compound & space group & method & remark & highest phonon wavenumber at q = 0 (without LO–TO splitting) [cm⁻¹] \\
\hline
Sc4AlN5 & I4/mmm & PBEsol & without LO-TO splitting & 747 \\